Crystal, Case, Functional, Remark, ¹⁷O quadrupolar coupling constant C_Q [MHz]
amorphous InGaZnO4 of low density (4.75 g/cm³), "O atom (bonded to 1 In, 1 Ga and 1 Zn; to 2 In and 1 Ga without the defect; 1.79 Å from the defect) at an O vacancy (charge +2; the missing O was bonded to 1 In, 1 Ga and 1 Zn; nearest metals Zn at 1.9 Å, In at 2.2 Å, Ga at 2.5 Å, Ga at 3.2 Å and Ga at 3.3 Å)", LAK on r²SCAN geometries, such values missed their lab check; a learned potential made the glass, 5.35